First-principles data

At the LAK on r2SCAN geometries level, P-4m2 InAlP₂ with 3.4×10²⁰ Sn atoms/cm³ occupying 3.12% of the Al positions (ordered alloy, periodic dopants in charge state q = 0, undoped lattice parameters from r2SCAN, w/o SOC) (remark: not checked against measurements) shows a theoretical average energy of the spin-majority Sn s gap state, referenced to the valence-band maximum of 2.05 eV, a theoretical minimum energy of the majority-spin Sn s impurity band in the band gap, measured from the valence-band edge of 1.85 eV, a theoretical E_top of the majority-spin Sn s gap level − E_VBM of 2.12 eV, an electron filling of the spin-majority Sn s-derived gap level of 99 % and a Sn character of the majority-spin Sn s level in the band gap of 30 %.
At the DFT (r2SCAN) level, tin-doped P6₃mc AlN with 1.39% substitution on the aluminum sublattice (6.7×10²⁰ dopant atoms/cm³) (non-SOC calculation, ordered array of neutral impurities, host at its undoped r2SCAN lattice constants) (remark: not checked against measurements) shows a theoretical average energy of the spin-majority Sn s gap state, referenced to the valence-band maximum of 3.69 eV, a theoretical minimum energy of the majority-spin Sn s impurity band in the band gap, measured from the valence-band edge of 3.59 eV, a theoretical E_top of the majority-spin Sn s gap level − E_VBM of 3.72 eV, an electron filling of the spin-majority Sn s-derived gap level of 100 % and a Sn character of the majority-spin Sn s level in the band gap of 31 %.
At the DFT (r2SCAN) level, P-4m2 InAlP₂ with 6.8×10²⁰ Sn atoms/cm³ occupying 6.25% of the Al positions (ordered alloy, periodic dopants in charge state q = 0, undoped lattice parameters from r2SCAN, w/o SOC) (remark: not checked against measurements; its carriers are neither clearly free nor bound) shows a theoretical average energy of the spin-majority Sn s gap state, referenced to the valence-band maximum of 1.79 eV, a theoretical minimum energy of the majority-spin Sn s impurity band in the band gap, measured from the valence-band edge of 1.65 eV, a theoretical E_top of the majority-spin Sn s gap level − E_VBM of 1.88 eV, an electron filling of the spin-majority Sn s-derived gap level of 95 % and a Sn character of the majority-spin Sn s level in the band gap of 29 %.
According to HSE06 on r2SCAN geometries, AlN (P63mc) with Sn on 2.78% of the Al sites (1.3×10²¹ cm⁻³) (periodic array of neutral dopants, at the undoped r2SCAN lattice, no spin-orbit coupling) (remark: not checked against measurements) has a theoretical average energy of the spin-majority Sn s gap state, referenced to the valence-band maximum of 3.95 eV, a theoretical minimum energy of the majority-spin Sn s impurity band in the band gap, measured from the valence-band edge of 3.80 eV, a theoretical E_top of the majority-spin Sn s gap level − E_VBM of 4.00 eV, an electron filling of the spin-majority Sn s-derived gap level of 100 % and a Sn character of the majority-spin Sn s level in the band gap of 33 %.